First-principles data

- Mn diffusion in the Rh bulk: r2SCAN (remark: this method missed its lab check) migration energy of the substitutional manganese–rhodium vacancy complex 1.85 eV